First-principles data

| crystal | space group | system | functional | electronic DOS in a window of about ±0.4 eV centered on the Fermi energy [states/eV per atom] |
|---|---|---|---|---|
| Ti5TaAl2C4 | P-3m1 | neutral Ta vacancy, 48-atom cell | DFT (PBEsol) | 0.296 |
| Ca2Cu3ZnGe4 | P-4m2 | neutral Ca self-interstitial (Ca_i), 30 atoms per supercell | HSE06 hybrid DFT | 0.249 |